First-principles data

Q: What does PW6B95-D3(BJ)//ωB97X-D3(BJ) give for the vapor-phase ligand metathesis of Al(CH3)2Cl with SnCl4 giving Al(CH3)Cl2 and Sn(CH3)Cl3 (remark: not checked against measurements)?
A: The ΔrH(298 K) is -87.1 kJ mol⁻¹.

Task: estimate the PBE0-D3(BJ)//ωB97X-D3(BJ) result for the gas-phase protolysis Ti(N(CH3)2)3Cp + CH3OH → Ti(N(CH3)2)2(CH3O)Cp + HN(CH3)2 (remark: the same calculation in ωB97M-V missed its lab check on transition metals' reaction enthalpies).
Answer: ΔrH(298 K) -66.2 kJ mol⁻¹

Q: What does PW6B95-D3(BJ)//ωB97X-D3(BJ) give for the gas-phase reaction WCl5 + HBr → WBrCl4 + HCl (remark: the same calculation in ωB97M-V missed its lab check on transition metals' reaction enthalpies; strong spin-orbit coupling is left out)?
A: The ΔrH(298 K) is -6.3 kJ mol⁻¹.

Task: estimate the r2SCAN-D4//ωB97X-D3(BJ) result for the gas-phase protolysis ScCl3 + CH3CH2OH → Sc(CH3CH2O)Cl2 + HCl (remark: the same calculation in ωB97M-V missed its lab check on transition metals' reaction enthalpies).
Answer: ΔrH(298 K) 9.9 kJ mol⁻¹

Task: estimate the ωB97M-V//ωB97X-D3(BJ) result for the gas-phase ligand exchange Rh(hfac)(CO)2 + AlCl3 → RhCl(CO)2 + Al(hfac)Cl2 (hfac: hexafluoroacetylacetonate) (remark: not checked against measurements).
Answer: ΔrH(298 K) -22.6 kJ mol⁻¹, Gibbs free energy of reaction at 100 °C and 1 bar -30.3 kJ mol⁻¹, Gibbs free energy of reaction at 200 °C and 1 bar -32.1 kJ mol⁻¹, Gibbs free energy of reaction at 300 °C and 1 bar -33.9 kJ mol⁻¹ and Gibbs free energy of reaction at 400 °C and 1 bar -35.6 kJ mol⁻¹

Q: What does CCSD(T)//PBE0-D3(BJ) give for the gas-phase reaction CH3C(CH3)NCHCH2 → CH3C(CH3)NH + C2H2 (remark: not checked against measurements)?
A: The ΔrH(298 K) is 137.7 kJ mol⁻¹.

Q: What does r2SCAN-D4//ωB97X-D3(BJ) give for the vapor-phase ligand metathesis of WO2Cl2 with In(CH3)3 giving WO2(CH3)Cl and In(CH3)2Cl (remark: not checked against measurements)?
A: The ΔrH(298 K) is -44.0 kJ mol⁻¹.

Task: estimate the PBE0-D3(BJ)//ωB97X-D3(BJ) result for the gas-phase reaction Pt(CH3)(OH)(CO)2 + H2O → Pt(OH)2(CO)2 + CH4 (remark: the same calculation in ωB97M-V missed its lab check on transition metals' reaction enthalpies).
Answer: ΔrH(298 K) 4.6 kJ mol⁻¹